First-principles data

Task: estimate the derived from perturbation theory for the dielectric response (r2SCAN) result for InTeS (P2_1/c).
Answer: refractive index for light polarised along the slowest principal axis 3.49 and mean Born effective charge Z* of indium 3.30 e